First-principles data

| Formula | System | Functional | Remark | Domain-wall energy [mJ/m²] |
|---|---|---|---|---|
| (112̄0) 180° domain wall in wurtzite AgI | the armchair inversion boundary | DFT-r2SCAN | not checked against measurements; the functionals may have ended in unlike forms of the wall | 26.4 |
| (101̄0) 180° domain wall in wurtzite CdSe | the zigzag inversion boundary IDB*, at -3% biaxial strain across the polar axis | r2SCAN+rVV10 | not checked against measurements; the cell's two walls may interact; the functionals may have ended in unlike forms of the wall | 132.8 |
| (213̄0) 180° domain wall in wurtzite CuBr | an IDB* with a kink every 2½ cells, whose step moves those kinks | r2SCAN+rVV10 | not checked against measurements; the cell's two walls may interact; the functionals may have ended in unlike forms of the wall | -15.6 |
| (010)-oriented 180° domain boundary in polar orthorhombic Hf₀.₃₇₅Zr₀.₆₂₅O₂, space group Pca2_1 | with the tetragonal pattern reversed and the polar layers in register, which is locally Pbca, one random arrangement of 168 sites | r2SCAN on r2SCAN+rVV10 geometries | not checked against measurements | -19 |